Computed values

We ran DFT-r2SCAN on BaIr5B3 [P1] and found that its energy of formation is -0.29 eV/atom. We ran DFT-r2SCAN on RbNbO3 [P-31c] and found that its energy of formation is -2.71 eV/atom. We ran r2SCAN+U on GdNi3O6 [P2_1/c] and found that its energy of formation is -1.63 eV/atom. When Au2SbSe3 [P-1] is calculated with r2SCAN+rVV10, the energy of formation is -0.10 eV/atom. We ran DFT-r2SCAN on CoNi2Ge2 [Pnma] and found that its energy of formation is -0.19 eV/atom. We ran DFT-r2SCAN on Cu2PtRuO5 [P2/m] and found that its energy of formation is -0.81 eV/atom. When Ni2HfO4 [P41] is calculated with r2SCAN+U, the energy of formation is -2.23 eV/atom. We ran r2SCAN+rVV10 on Zn2Al2PN5 [Pmmn] and found that its energy of formation is -0.77 eV/atom. When Si3As5 [C2/m] (no spin) is calculated with r2SCAN+rVV10, the energy of formation is -0.09 eV/atom. We ran DFT-r2SCAN on BaCdAlF7 [P2_1/c] and found that its energy of formation is -3.60 eV/atom. We ran r2SCAN+U+rVV10 on Mn2Sn2O5 [Cmcm] and found that its energy of formation is -1.82 eV/atom. We ran DFT-r2SCAN on Mg2BeO3 [Cmc21] and found that its energy of formation is -2.83 eV/atom.